First-principles data

We ran DFT (r2SCAN) on orthorhombic Rb$_{2}$AuBi in Cmcm and found that its electronic dielectric constant is 7.38.
We ran DFT (r2SCAN) on HgVO3 in P21/c and found that its electronic dielectric constant is 5.76.
When PbFCl-type yttrium oxide chloride is calculated with hybrid DFT (HSE06), the electronic dielectric constant is 3.84, the minimum optical phonon frequency at q = 0 is 90 cm⁻¹ and the frequency of the highest optical mode at the Γ point (LO–TO splitting included) is 594 cm⁻¹.
We ran DFT (r2SCAN) on Rb2BiSbTe4 in P2/m and found that its electronic dielectric constant is 10.69.
When hexagonal SnSi in P6$_{3}$mc is calculated with HSE06+D3, the electronic dielectric constant is 12.67, the minimum optical phonon frequency at q = 0 is 50 cm⁻¹ and the frequency of the highest optical mode at the Γ point (LO–TO splitting included) is 371 cm⁻¹.
When orthorhombic calcium diazide in Ccce is calculated with DFT (r2SCAN), the electronic dielectric constant is 2.89, the minimum optical phonon frequency at q = 0 is 70 cm⁻¹ and the frequency of the highest optical mode at the Γ point (LO–TO splitting included) is 2282 cm⁻¹.
When tetragonal Rb$_{4}$K$_{6}$Tl$_{5}$Cl$_{15}$ in P4/mmm is calculated with DFT (r2SCAN), the electronic dielectric constant is 3.22.
When monoclinic K$_{2}$P$_{2}$O$_{5}$F$_{2}$ in C2/c is calculated with DFT (r2SCAN), the electronic dielectric constant is 2.15.